First-principles data

DFT (r2SCAN) run on Sr6Ag2Ga [Fmmm] finished: real part of the dielectric constant at a wavelength of 633 nm = -9.9, imaginary part of the dielectric constant at a wavelength of 633 nm = 8.4
DFT (r2SCAN) run on Ca5Ga5Sn [P-6m2] finished: real part of the dielectric constant at a wavelength of 633 nm = -1.6, imaginary part of the dielectric constant at a wavelength of 633 nm = 24
DFT (r2SCAN) run on ScMg5Au6 [Immm] finished: real part of the dielectric constant at a wavelength of 633 nm = -21, imaginary part of the dielectric constant at a wavelength of 633 nm = 14
DFT (r2SCAN) run on CoRh2Ir [I4/mmm] finished: real part of the dielectric constant at a wavelength of 633 nm = -28, imaginary part of the dielectric constant at a wavelength of 633 nm = 40
DFT (r2SCAN) run on TaNiCu2 [Pmmn] finished: real part of the dielectric constant at a wavelength of 633 nm = 6.0, imaginary part of the dielectric constant at a wavelength of 633 nm = 22
DFT (r2SCAN) run on YMgAu4Al2 [R-3m] finished: real part of the dielectric constant at a wavelength of 633 nm = -13, imaginary part of the dielectric constant at a wavelength of 633 nm = 12
DFT (r2SCAN) run on Os2B3 [P63/mmc] finished: real part of the dielectric constant at a wavelength of 633 nm = 7.8, imaginary part of the dielectric constant at a wavelength of 633 nm = 10
DFT (r2SCAN) run on LaNi4Al [Cmmm] finished: real part of the dielectric constant at a wavelength of 633 nm = -7.2, imaginary part of the dielectric constant at a wavelength of 633 nm = 19
DFT (r2SCAN) run on NpSi [Cmcm] finished: real part of the dielectric constant at a wavelength of 633 nm = 4.7, imaginary part of the dielectric constant at a wavelength of 633 nm = 16
DFT (r2SCAN) run on NbFe9Al2 [P4/mmm] finished: real part of the dielectric constant at a wavelength of 633 nm = -4.1, imaginary part of the dielectric constant at a wavelength of 633 nm = 33
r2SCAN+U run on LiV2O4 [R-3m] finished: real part of the dielectric constant at a wavelength of 633 nm = 1.7, imaginary part of the dielectric constant at a wavelength of 633 nm = 0.88
r2SCAN+rVV10 run on Sb(SeO3)2 [R3] finished: real part of the dielectric constant at a wavelength of 633 nm = 4.8, imaginary part of the dielectric constant at a wavelength of 633 nm = 0.05
DFT (r2SCAN) run on BiMo2S2 [P21/m] finished: real part of the dielectric constant at a wavelength of 633 nm = 16, imaginary part of the dielectric constant at a wavelength of 633 nm = 11
DFT (r2SCAN) run on YZrIr4 [F-43m] finished: real part of the dielectric constant at a wavelength of 633 nm = -0.06, imaginary part of the dielectric constant at a wavelength of 633 nm = 47
r2SCAN+rVV10 run on LaYBi2 [R-3m] finished: real part of the dielectric constant at a wavelength of 633 nm = 10, imaginary part of the dielectric constant at a wavelength of 633 nm = 12
DFT (r2SCAN) run on Ba2Pt2Cu [Immm] finished: real part of the dielectric constant at a wavelength of 633 nm = 0.55, imaginary part of the dielectric constant at a wavelength of 633 nm = 12
DFT (r2SCAN) run on CePdP [P63/mmc] finished: real part of the dielectric constant at a wavelength of 633 nm = 7.6, imaginary part of the dielectric constant at a wavelength of 633 nm = 20
DFT (r2SCAN) run on VPN3 [Amm2] finished: real part of the dielectric constant at a wavelength of 633 nm = 6.1, imaginary part of the dielectric constant at a wavelength of 633 nm = 5.7
DFT (r2SCAN) run on Ta2Ru5B2P [P4/mbm] finished: real part of the dielectric constant at a wavelength of 633 nm = 19, imaginary part of the dielectric constant at a wavelength of 633 nm = 25
DFT (r2SCAN) run on SrRhGe2 [Cmcm] finished: real part of the dielectric constant at a wavelength of 633 nm = -6.1, imaginary part of the dielectric constant at a wavelength of 633 nm = 12
DFT (r2SCAN) run on Cu2Al [P-3m1] finished: real part of the dielectric constant at a wavelength of 633 nm = -0.09, imaginary part of the dielectric constant at a wavelength of 633 nm = 9.0
DFT (r2SCAN) run on YAg2SnSe4 [P2/m] finished: real part of the dielectric constant at a wavelength of 633 nm = 5.8, imaginary part of the dielectric constant at a wavelength of 633 nm = 8.2
DFT (r2SCAN) run on V8C2N [C2/m] finished: real part of the dielectric constant at a wavelength of 633 nm = 4.0, imaginary part of the dielectric constant at a wavelength of 633 nm = 27
DFT (r2SCAN) run on Ho2Ni2Al [Immm] finished: real part of the dielectric constant at a wavelength of 633 nm = -1.8, imaginary part of the dielectric constant at a wavelength of 633 nm = 19
DFT (r2SCAN) run on Hf3Rh2Ga3 [P-62m] finished: real part of the dielectric constant at a wavelength of 633 nm = -0.12, imaginary part of the dielectric constant at a wavelength of 633 nm = 26
DFT (r2SCAN) run on Zr2IrPt5 [Pbam] finished: real part of the dielectric constant at a wavelength of 633 nm = 12, imaginary part of the dielectric constant at a wavelength of 633 nm = 26
DFT (r2SCAN) run on V2PdGa [P4/mmm] finished: real part of the dielectric constant at a wavelength of 633 nm = 7.7, imaginary part of the dielectric constant at a wavelength of 633 nm = 20
DFT (r2SCAN) run on Sm3Tl5 [Cmcm] finished: real part of the dielectric constant at a wavelength of 633 nm = -2.8, imaginary part of the dielectric constant at a wavelength of 633 nm = 21
DFT (r2SCAN) run on Pt7InAs2 [I4/mmm] finished: real part of the dielectric constant at a wavelength of 633 nm = -3.2, imaginary part of the dielectric constant at a wavelength of 633 nm = 24
DFT (r2SCAN) run on LaIr4In6 [I-42m] finished: real part of the dielectric constant at a wavelength of 633 nm = 2.7, imaginary part of the dielectric constant at a wavelength of 633 nm = 15
DFT (r2SCAN) run on WPdAu [P4/nmm] finished: real part of the dielectric constant at a wavelength of 633 nm = -10, imaginary part of the dielectric constant at a wavelength of 633 nm = 26
DFT (r2SCAN) run on ThMgZn [P-62m] finished: real part of the dielectric constant at a wavelength of 633 nm = -20, imaginary part of the dielectric constant at a wavelength of 633 nm = 26